Computed values

According to PBE0-D3(BJ)/SMD//B3LYP-D4, the TiF$_3$-NH$_2$ + OH⁻ reaction in water (Ti–N cleavage, cluster model of an oxidized Ti nitride surface) (extra explicit H2O: 3, etchant: 1 mol/L, reaction type: hydrolysis) (remark: this method missed its lab check; includes the metal's uptake of water; the metal may hold too few waters) has a Gibbs energy of the reactant complex relative to the separated reactants (25 °C) of -143.4 kJ/mol, a Gibbs energy of the transition state relative to the separated reactants (Ti-N breaks, 25 °C) of -109.9 kJ/mol and a Gibbs energy of the product complex relative to the separated reactants (25 °C) of -137.0 kJ/mol.
According to DD-RSH-CAM + a hydrogenic model with r2SCAN's band mass, $\mathrm{Ba_{Sb}}$ in BiSbTe$_3$ [P2/m] (chemically ordered alloy) (remark: an unsure finite-size correction; spin-orbit coupling matters here, and is left out; this method missed its lab check) has a transition level above valence band (0/-1) of 0.00 eV and a transition level below conduction band (0/-1) of 0.47 eV.
At the optB86b-vdW on r2SCAN geometries level, $\mathrm{Sn_{Nb}}$ in niobium nitride (NbN) [P$\bar{6}$m2] (remark: not checked against measurements) shows a solution energy (against bulk Sn and bulk Nb) of 5.06 eV.
At the HSE06 hybrid DFT level, an O vacancy holding one H in amorphous In-Hf-Zn oxide (In:Hf:Zn = 3:1:2) (remark: a learned potential made the glass; not checked against measurements; the RPA puts such levels lower in energy; some of its traps are shallow in r2SCAN, and may ionise in a larger cell; at some sites another trap is over 1 eV lower) shows a standard deviation over sites of the transition level (+1/-1) of 0.36 eV and a standard deviation over sites of the transition level (+1/-1, after any downhill hop at each charge) of 0.31 eV.
According to harmonic transition-state theory on optB88-vdW//rev-vdW-DF2, the reaction Ir(EtCp)(chd)* → Ir(chd)* + (EtCp)* on Ir(111) precovered with 5.6 NH per nm² (1.61 nm² cell, chd: 1,3-cyclohexadiene) (remark: the same calculation in rev-vdW-DF2 missed its lab check on clean surfaces' barriers; counts from the reactant's rearranged layer; the top may be too high, as its layer is in a higher form than the reactant's; the search may have missed a lower arrangement of the layer; the path may rise further; only an estimate, as no saddle converged; may be too fast, as any rise to the separated fragments isn't counted) has a log10 of the reaction probability per collision from the gas (300 °C, if the layer doesn't block it) of -8.8.
At the HSE06 hybrid DFT level, N on O's site next to O on N's site in Si2N2O [Cmc21] (charge +1, spin 1/2, about C1 symmetry, nucleus: Si with 3 N at 1.66 to 1.70 Å and 1 O at 1.78 Å, 1.66 Å from the atom with the most spin) shows a net spin on the atom (in its Voronoi cell) of 0.002 electrons, a net s spin on the atom (in its PAW sphere) of -0.004 electrons, a net p spin on the atom (in its PAW sphere) of -0.009 electrons and a net d spin on the atom (in its PAW sphere) of 0.008 electrons.
At the PBEsol on HSE06 geometries level, the $\mathrm{Si_{Hf}}$-$\mathrm{Mg_{Hf}}$ associate in monoclinic hafnia [P2$_1$/c] (charge -1, spin 1/2, about C1 symmetry, nucleus: Hf with 7 O at 2.03 to 2.33 Å, 3.51 Å from the atom with the most spin) (remark: this charge is never the stable one) shows a net spin on the atom (in its Voronoi cell) of 0.002 electrons.
According to HISS, a substitutional chlorine impurity (Cl_O) in low-density (5.53 g cm⁻³) amorphous InGaZnO$_4$ (fourfold oxygen site, In–O bonds of 2.14, 2.18, 2.25 and 2.26 Å before substitution, ε$_F$ at the CBM, ½Cl$_2$ and ½O$_2$ as references) (remark: a learned potential made the glass; not checked against measurements; one site in one model) has a formation energy (charge +1) of 0.85 eV.
At the r2SCAN-D4/SMD//B3LYP-D4 level, the aqueous reaction of water with the SiGe model cluster Ge(SiH$_3$)(OH)F-SiH$_3$ that breaks the Ge–Si bond (pure water, 3 explicit water molecules added, via the associative pathway) (remark: this method missed its lab check; ωB97M-V's barriers for Ge and SiGe are far above those from measured etch rates) shows a Gibbs energy barrier at 25 °C (largest rise from the reactants or any minimum reached first) of 148.2 kJ/mol and a log10 of the Eyring rate per bond in s⁻¹ (25 °C, in pure water) of -13.2.
At the HSE06 hybrid DFT level, missing oxygen atom in amorphous In-Sn oxide with an In-to-Sn atomic ratio of 5:1 (averaged over 5 sites, each O site surrounded by 3 In + 1 Sn, Fermi level at the conduction band minimum, referenced to ½O$_2$) (remark: a learned potential made the glass; not checked against measurements) shows a formation energy (charge +2) of 1.30 eV.
According to HSE06-D3(BJ)//r2SCAN+rVV10 with a CCSD(T) cluster correction, the etch step (*NH)SiF2(CH3) + HF(g) + NH3(g) → *NH2 + NH3(g) + SiF3(CH3)(g) (HF breaking the last Si-N back bond, with NH3 as the proton's relay) on α-cristobalite SiO2(101) with 4.9 single silanols per nm² (1.63 nm² cell) (remark: r2SCAN+rVV10 missed its lab check on barriers; a better way to the gas may need less; a lower path may exist; a proton is already shared or passed in the adsorbed state) has an overall barrier (largest rise from any state to a later one, desorption included) of 1.07 eV.
According to PBE0-D3(BJ)/SMD//B3LYP-D4 with no outer waters and a literature proton hydration energy, the aqueous-phase reaction Ge(H$_3$SiO$_4$)$_2$(OH)$_2$ + H$_2$O → Ge(H$_3$SiO$_4$)$_2$(OH)$_3$⁻ + H⁺ (ligand, in any protonation state: silicate) (remark: the same calculation in ωB97M-V/SMD missed its lab check; the method's mean absolute error on like measurements is 4.1 log units) has a pKa at 25 °C of 8.8.